Calculated properties

formula	symmetry	theory	K_0 [GPa]
HfTiSe2Te2	Pm	rVV10	32